Crystal	Symmetry	Case	Theory	Remark	Result
Ta4GeSi7	P4mm	-	r2SCAN	-	DOS within ~0.4 eV of EF 0.264 states/eV per atom
orthorhombic Nb6Mo2WPt3	Immm, No. 71	-	SG4	doubtful: the cells may differ in a second way, such as a distortion that only some of them made, so their differences needn't come from the stated change	DOS within ~0.4 eV of EF 1.018 states/eV per atom
Ti2AlAg	P4/mmm	-	LDA	-	DOS within ~0.4 eV of EF 1.164 states/eV per atom; highest zone-center phonon frequency of the computed cell 323.7 cm-1
ScMnRuSi2	I-4m2	-	PBEsol	doubtful: it relaxed to a cell whose proportions differ from the given one's by over 8%	DOS within ~0.4 eV of EF 0.531 states/eV per atom; degree of spin polarisation around EF -10.87 %; highest zone-center phonon frequency of the computed cell 490.8 cm-1; largest local magnetic moment (spin contribution) 2.450 μ_B; ΔH_mix relative to ScMn2Si2 (I4/mmm) and ScRu2Si2 (I4/mmm) 11.07 meV atom⁻¹
tetragonal Sc2FePd	P4/mmm, No. 123	-	r2SCAN	-	DOS within ~0.4 eV of EF 0.329 states/eV per atom; highest zone-center phonon frequency of the computed cell 331.4 cm-1
tetragonal ordered Ta0.75Nb1.25Mo	I4/mmm, No. 139	-	LDA (VWN)	-	DOS within ~0.4 eV of EF 0.963 states/eV per atom
Mg3Y2Mn	P4/mmm	-	PBEsol	-	DOS within ~0.4 eV of EF 0.977 states/eV per atom; degree of spin polarisation around EF -12.90 %; largest local magnetic moment (spin contribution) 3.772 μ_B
monoclinic ordered Sn1.5Ge0.5C	Cm, No. 8	-	r²SCAN+SOC	-	DOS within ~0.4 eV of EF 0.061 states/eV per atom
tetragonal ScAuAg	P4/mmm, No. 123	-	N12	-	DOS within ~0.4 eV of EF 0.410 states/eV per atom
delta-WN	P-6m2	-	TPSS	-	DOS within ~0.4 eV of EF 0.529 states/eV per atom
Ta3Pt2	Fmmm	-	OFR2	-	DOS within ~0.4 eV of EF 0.761 states/eV per atom
orthorhombic Sc6ZnHg2Al3	Cmmm, No. 65	-	LDA	-	DOS within ~0.4 eV of EF 0.723 states/eV per atom
orthorhombic MgInSc2Ni	Cmcm, No. 63	-	HSE06	-	DOS within ~0.4 eV of EF 0.336 states/eV per atom; highest zone-center phonon frequency of the computed cell 268.2 cm-1
orthorhombic Rb2TaF4	Fmmm, No. 69	-	r2SCAN	-	DOS within ~0.4 eV of EF 0.764 states/eV per atom
tetragonal Zr8Pt2AgAu	I4/mmm, No. 139	under biaxial strain of -1.6% in the (100) plane	HSE06	-	DOS within ~0.4 eV of EF 0.456 states/eV per atom; strain energy 6.315 meV atom⁻¹; average in-plane stress (tensile positive) -3.076 GPa
Sr2LaFe2RuO9	P-3m1	-	PBEsol	-	DOS within ~0.4 eV of EF 0.345 states/eV per atom; degree of spin polarisation around EF -27.62 %; shear modulus (VRH average) 92.38 GPa; aggregate Young's modulus Y (VRH) 237.1 GPa; C11 300.9 GPa; C12 120.2 GPa
orthorhombic nickel disilicide	Pnnm, No. 58	-	HSE06	-	DOS within ~0.4 eV of EF 0.238 states/eV per atom
orthorhombic Ti4CN	Cmmm, No. 65	-	OFR2	-	DOS within ~0.4 eV of EF 0.560 states/eV per atom
hexagonal ordered NbSe0.75S0.25	P-6m2, No. 187	-	PBEsol	-	DOS within ~0.4 eV of EF 0.587 states/eV per atom; shear modulus (VRH average) 90.29 GPa; aggregate Young's modulus Y (VRH) 228.3 GPa; C11 242.1 GPa; C12 101.3 GPa; C13 118.1 GPa
PdIn2	Fm-3m	-	MS2	doubtful	DOS within ~0.4 eV of EF 0.334 states/eV per atom
orthorhombic LaMn2Ge2N	Cmmm, No. 65	-	HSE06	-	DOS within ~0.4 eV of EF 0.387 states/eV per atom; largest local magnetic moment (spin contribution) 3.797 μ_B
monoclinic Sc5Nb2O12	C2/m, No. 12	same cell size and shape as La5Nb2O12	r2SCAN	doubtful: a missing or small moment may come from starting with too little spin, or none	DOS within ~0.4 eV of EF 0.116 states/eV per atom
Ta2Al3Sn	Fmmm	-	PBEsol	-	DOS within ~0.4 eV of EF 0.418 states/eV per atom; highest zone-center phonon frequency of the computed cell 364.8 cm-1
orthorhombic TiIr	Cmmm, No. 65	-	SOGGA	-	DOS within ~0.4 eV of EF 0.752 states/eV per atom